Computed values

Task: estimate the r2SCAN result for Al7Ag2 in P-31m, #162.
Answer: basal-plane ρe-ph at 300 K 6.568 uOhm cm, phonon resistivity ρph parallel to c at T = 300 K 7.482 uOhm cm, e-ph coupling constant 0.438 and electron mean free path (EMFP) at 300 K 13.17 nm

Q: What does PBEsol give for Ni2HfP2 in P-3m1, #164 (cell parameters taken from TaNi2P2)?
A: The basal-plane ρe-ph at 300 K is 19.75 uOhm cm, the phonon resistivity ρph parallel to c at T = 300 K is 18.17 uOhm cm, the e-ph coupling constant is 0.560 and the electron mean free path (EMFP) at 300 K is 4.601 nm.

Q: What does r2SCAN give for Ni3GaSi2 in P6/mmm?
A: The basal-plane ρe-ph at 300 K is 23.05 uOhm cm, the phonon resistivity ρph parallel to c at T = 300 K is 6.073 uOhm cm, the e-ph coupling constant is 0.274 and the electron mean free path (EMFP) at 300 K is 11.39 nm.

Q: What does r2SCAN give for Ti4CAs2N in P-3m1?
A: The basal-plane ρe-ph at 300 K is 38.69 uOhm cm, the phonon resistivity ρph parallel to c at T = 300 K is 38.54 uOhm cm, the e-ph coupling constant is 0.429 and the electron mean free path (EMFP) at 300 K is 4.389 nm.